Calculated properties

formula & space group & case & method & result \\
\hline
Ni3Zr2Hf2As8 & P-4m2, tetragonal & lead-on-arsenic substitution (site 4 of 4), dopant: Pb, 12.5% & PBEsol & D(E) averaged from about 0.4 eV below to about 0.4 eV above EF 0.498 states/eV per atom \\
chalcopyrite CuInS2 & I-42d & As substituting for Cu, 1 in 8 & r2SCAN+D4 & substitution energy E_sub 2.72 eV \\
Nb2HfP & Cmcm, orthorhombic & - & PET-OMat-S (machine-learned potential) & isotropic shear modulus μ (Hill approximation) 83.98 GPa; E_Hill 215.8 GPa; νH 0.285; longitudinal sound speed in the polycrystalline material 5.469 km s⁻¹; transverse elastic wave velocity in the polycrystal 3.001 km s⁻¹; Debye temperature ΘD from the average sound velocity 382.9 K \\
CuNiYLa & Amm2, orthorhombic & neutral nickel on the copper site, 24-atom supercell, referenced to the pure elements & MACE-MPA-0 (machine-learned potential) & E_f -0.38 eV \\